First-principles data

| formula | case | method | remark | result |
|---|---|---|---|---|
| freestanding ZrO2 membrane with (001) faces and 6 cation layers, derived from the tetragonal P42/nmc polymorph | Miller indices referred to a 3.6 × 3.6 × 5.2 Å cell, 1 HCl adsorbed per 26 Å² surface cell on each side | one-shot HSE06 on r2SCAN+rVV10 orbitals and geometries | not checked against measurements; the film left that phase as it relaxed, and what it became depends on the search; the bare film is only metastable | ΔE_ads per HCl vs. the bare slab (exothermic if negative) -1.668 eV |
| slab model of the antipolar orthorhombic Pbca Hf0.5Zr0.5O2 (010) surface (free-standing, 6 cation layers) | 10.0 x 5.2 x 5.1 Å reference cell for hkl, interleaved Hf and Zr planes, top and bottom surfaces each with 5 H2O adsorbed per 51 Å² cell | r2SCAN+rVV10 | this method missed its lab check; the bare film is only metastable | ΔE_ads per H2O vs. the bare slab (exothermic if negative) -1.499 eV |
| Pca2_1 HfO2 (101) slab in vacuum (6 cation layers) | c as polar axis, positive polar surface functionalized with OH⁻ and negative one with H⁺, areal density 1 per 36 Å² each | r2SCAN on r2SCAN+rVV10 geometries | not checked against measurements; the bare film is only metastable | total-energy change per pair of compensating surface charges, relative to the bare film, with H2O consumed (negative if favored) -3.390 eV |